Simulation summary

Ru [P6_3/mmc], (0001) cleavage with Cu replacing Ru atoms at the fracture plane, 1 Cu per 4 primitive in-plane unit cells (planar density 3.95 × 10¹⁴ cm⁻²), electrically neutral cell, fracture plane between layers initially 2.13 Å apart / r2SCAN meta-GGA (remark: this method missed its lab check) / change in the relaxed work of separation per Cu atom (its segregation energy from the crystal to the new surface, negative if it embrittles) -0.99 eV / relative change in the relaxed work of separation (from the pure crystal's) -10.9 %
Si [Fd-3m], cleavage along a (111) plane decorated with Cu interstitials, 1 Cu per 4 primitive in-plane unit cells (planar density 1.95 × 10¹⁴ cm⁻²), electrically neutral cell, fracture plane between layers initially 2.36 Å apart / HSE06 on r2SCAN geometries (remark: not checked against measurements; may depend on the slab's thickness; less certain, as the guest may lift the face's reconstruction) / change in the relaxed work of separation per Cu atom (its segregation energy from the crystal to the new surface, negative if it embrittles) -1.24 eV / relative change in the relaxed work of separation (from the pure crystal's) -12.6 % / relaxed work of separation (both faces together) 2.67 J/m²
Co [P6_3/mmc], (0001) cleavage with Cu replacing Co atoms at the fracture plane, 1 Cu per 4 primitive in-plane unit cells (planar density 4.78 × 10¹⁴ cm⁻²), electrically neutral cell, fracture plane between layers initially 1.98 Å apart / r2SCAN on rescaled PBEsol geometries (remark: the same calculation in PBEsol missed its lab check) / change in the relaxed work of separation per Cu atom (its segregation energy from the crystal to the new surface, negative if it embrittles) -0.26 eV / relative change in the relaxed work of separation (from the pure crystal's) -4.5 %